DFT results

- individual Al atom on a free-standing graphene membrane with one C vacancy, its 3 undercoordinated neighbours replaced by N: rev-vdW-DF2 on r2SCAN+rVV10 geometries (remark: not checked against measurements; leaving the opening costs more) activation energy for penetration of the sheet from the site where it lands 1.93 eV
- one Ru atom on a free-standing octahedral (1T) PtS$_2$ monolayer missing one S atom from the upper face and a nearest S atom from the lower face: r2SCAN+rVV10 (remark: not checked against measurements; the empty opening is metastable; a trap on the path costs more to leave; assumes that the spin changes freely; leaving the opening costs more) activation energy for penetration of the sheet from the site where it lands 1.17 eV
- one W atom on free-standing single-layer trigonal-prismatic (1H) MoS$_2$ with one top-face S vacancy, at 6% biaxial tensile strain: rev-vdW-DF2 on r2SCAN+rVV10 geometries (remark: not checked against measurements) E$_b$(top→bottom) through the sheet, referenced to the landing site 1.21 eV, out-of-plane diffusion barrier across the sheet from the bottom side, from the landing site 1.21 eV
- one Re atom on a free-standing pristine PtSe$_2$ monolayer with the octahedral 1T structure: rev-vdW-DF2 on r2SCAN+rVV10 geometries (remark: not checked against measurements; may not be converged; a trap on the path costs more to leave) activation energy for penetration of the sheet from the site where it lands 0.05 eV
- one Ta atom on a free-standing pristine SnS$_2$ monolayer with the octahedral 1T structure: HSE06+rVV10 on r2SCAN+rVV10 geometries (remark: not checked against measurements; may not be converged; a trap on the path costs more to leave) activation energy for penetration of the sheet from the site where it lands 1.92 eV
- individual Fe atom on a free-standing graphene membrane with one C vacancy, its 3 undercoordinated neighbours replaced by N: HSE06+rVV10 on r2SCAN+rVV10 geometries (remark: not checked against measurements; leaving the opening costs more) activation energy for penetration of the sheet from the site where it lands 1.77 eV
- one Ca atom on a free-standing pristine PtS$_2$ monolayer with the octahedral 1T structure: RPBE on r2SCAN+rVV10 geometries (remark: not checked against measurements) activation energy for penetration of the sheet from the site where it lands 2.95 eV, trans-sheet penetration energy barrier measured from the deepest adsorption or binding site 3.16 eV
- one Br atom on free-standing monolayer h-BN with a four-atom hole (one N and its three neighbours) whose 6 rim atoms are replaced by O: HSE06-D3(BJ) on r2SCAN+rVV10 geometries (remark: r2SCAN+rVV10 missed the one such barrier measured; the atom probably desorbs more easily than it passes; partly strain, at r2SCAN+rVV10's lattice constant) barrier to cross the sheet from the site where it first adsorbs 1.79 eV
- single Li atom on freestanding 1T-ZrS$_2$ monolayer with one S vacancy in the top S layer: rev-vdW-DF2 on r2SCAN+rVV10 geometries (remark: not checked against measurements) E$_b$(top→bottom) through the sheet, referenced to the landing site 2.02 eV, out-of-plane diffusion barrier across the sheet from the bottom side, from the landing site 1.94 eV
- isolated Co atom on suspended defect-free graphene, strained 6% biaxially in tension: r2SCAN+rVV10 (remark: not checked against measurements) activation energy for penetration of the sheet from the site where it lands 2.41 eV
- single Sc adatom on a free-standing pristine 1H-MoTe$_2$ monolayer: RPBE on r2SCAN+rVV10 geometries (remark: not checked against measurements; a trap on the path costs more to leave; assumes that the spin changes freely) activation energy for penetration of the sheet from the site where it lands 0.75 eV
- individual F atom on a suspended, defect-free single-layer h-BN membrane: rev-vdW-DF2 on r2SCAN+rVV10 geometries (remark: r2SCAN+rVV10 missed the one such barrier measured; bonds of the sheet break open; the atom probably desorbs more easily than it passes; partly strain, at r2SCAN+rVV10's lattice constant) barrier to cross the sheet from the site where it first adsorbs 5.49 eV
- one Rh atom on free-standing monolayer 1H-TaS2 with one Ta vacancy: rev-vdW-DF2 (remark: not checked against measurements; a trap on the path costs more to leave; leaving the opening costs more) activation energy for penetration of the sheet from the site where it lands 0.02 eV
- Y adatom on free-standing 1H-WS$_2$ monolayer with a W monovacancy: rev-vdW-DF2 on r2SCAN+rVV10 geometries (remark: not checked against measurements; a trap on the path costs more to leave; leaving the opening costs more) activation energy for penetration of the sheet from the site where it lands 0.19 eV
- single Mo atom on freestanding 1T-ZrS$_2$ monolayer with one S vacancy in the top S layer: RPBE on r2SCAN+rVV10 geometries (remark: not checked against measurements; the top is a crossing of two electronic states; assumes that the spin changes freely) E$_b$(top→bottom) through the sheet, referenced to the landing site 1.61 eV, out-of-plane diffusion barrier across the sheet from the bottom side, from the landing site 2.27 eV
- one Co atom on free-standing monolayer h-BN with a four-atom hole (one N and its three neighbours) whose 6 rim atoms each carry one H: RPBE on r2SCAN+rVV10 geometries (remark: not checked against measurements) activation energy for penetration of the sheet from the site where it lands 0.72 eV
- single Nb adatom on free-standing pristine graphene: RPBE on r2SCAN+rVV10 geometries (remark: not checked against measurements; assumes that the spin changes freely) activation energy for penetration of the sheet from the site where it lands 6.16 eV
- one Sn atom on a free-standing pristine ZrS$_2$ monolayer with the octahedral 1T structure: RPBE on r2SCAN+rVV10 geometries (remark: not checked against measurements; assumes that the spin changes freely) activation energy for penetration of the sheet from the site where it lands 3.85 eV
- one Au atom on free-standing monolayer 1H-MoS2 with one S vacancy in the upper face, at 6% biaxial tension: HSE06+rVV10 on r2SCAN+rVV10 geometries (remark: not checked against measurements; from below, a trap on the path costs more to leave; the highest hop lies on one face, not in the crossing; assumes that the spin changes freely; leaving the opening costs more) E$_b$(top→bottom) through the sheet, referenced to the landing site 2.32 eV, out-of-plane diffusion barrier across the sheet from the bottom side, from the landing site 0.33 eV
- one V atom on free-standing pristine monolayer GaS: rev-vdW-DF2 on r2SCAN+rVV10 geometries (remark: not checked against measurements; a trap on the path costs more to leave; assumes that the spin changes freely) activation energy for penetration of the sheet from the site where it lands 0.85 eV
- one Mg atom on free-standing nanoporous graphene with a F-terminated one-ring pore (6 C atoms removed, 6 rim atoms each bonded to one F): RPBE on r2SCAN+rVV10 geometries (remark: not checked against measurements; a trap on the path costs more to leave) activation energy for penetration of the sheet from the site where it lands 0.07 eV
- isolated Cr atom on a suspended pristine GaSe monolayer: RPBE on r2SCAN+rVV10 geometries (remark: not checked against measurements; a trap on the path costs more to leave) activation energy for penetration of the sheet from the site where it lands 0.65 eV
- Hf adatom on a free-standing 1H-WSe$_2$ monolayer containing a single top-layer Se vacancy: RPBE on r2SCAN+rVV10 geometries (remark: not checked against measurements; from below, a trap on the path costs more to leave; assumes that the spin changes freely; leaving the opening costs more) E$_b$(top→bottom) through the sheet, referenced to the landing site 4.30 eV, out-of-plane diffusion barrier across the sheet from the bottom side, from the landing site 0.28 eV
- one Hf atom on free-standing monolayer InSe with one Se vacancy in the upper face: rev-vdW-DF2 on r2SCAN+rVV10 geometries (remark: not checked against measurements; may not be converged; the atom pulls one of the sheet's from its place; a trap on the path costs more to leave; the highest hop lies on one face, not in the crossing) E$_b$(top→bottom) through the sheet, referenced to the landing site 0.29 eV, out-of-plane diffusion barrier across the sheet from the bottom side, from the landing site 0.89 eV
- one In atom on free-standing monolayer 1H-MoS2 with one Mo vacancy: RPBE on r2SCAN+rVV10 geometries (remark: not checked against measurements; a trap on the path costs more to leave; leaving the opening costs more) activation energy for penetration of the sheet from the site where it lands 0.11 eV
- one Ru atom on free-standing monolayer 1H-MoS2 with two neighbouring empty S columns: r2SCAN+rVV10 (remark: not checked against measurements; assumes that the spin changes freely; leaving the opening costs more) activation energy for penetration of the sheet from the site where it lands 1.39 eV
- Rh adatom on free-standing 1H-MoS$_2$ monolayer with a Mo monovacancy: RPBE on r2SCAN+rVV10 geometries (remark: not checked against measurements; a trap on the path costs more to leave; assumes that the spin changes freely; leaving the opening costs more) activation energy for penetration of the sheet from the site where it lands 0.12 eV
- one Sn atom on free-standing monolayer 1H-MoSe2 with two neighbouring empty Se columns: HSE06+rVV10 on r2SCAN+rVV10 geometries (remark: not checked against measurements; leaving the opening costs more) activation energy for penetration of the sheet from the site where it lands 1.32 eV
- one Hf atom on a free-standing octahedral (1T) PtS$_2$ monolayer missing one S atom from the upper face and a nearest S atom from the lower face: r2SCAN+rVV10 (remark: not checked against measurements; may not be converged; the empty opening is metastable; a trap on the path costs more to leave; leaving the opening costs more) activation energy for penetration of the sheet from the site where it lands 0.22 eV
- one Mg atom on free-standing monolayer 1T-SnS2 with two S vacancies, one in each face and as close as they can be: r2SCAN+rVV10 (remark: not checked against measurements; may not be converged; a trap on the path costs more to leave) activation energy for penetration of the sheet from the site where it lands 1.41 eV
- single Fe atom on freestanding 1T-TiS$_2$ monolayer with one S vacancy in the top S layer: RPBE on r2SCAN+rVV10 geometries (remark: not checked against measurements) E$_b$(top→bottom) through the sheet, referenced to the landing site 1.20 eV, out-of-plane diffusion barrier across the sheet from the bottom side, from the landing site 1.73 eV
- K adatom on a free-standing 1H-MoS$_2$ monolayer with two neighbouring V_S2 column vacancies, top and bottom S missing in each: RPBE on r2SCAN+rVV10 geometries (remark: not checked against measurements) activation energy for penetration of the sheet from the site where it lands 5.68 eV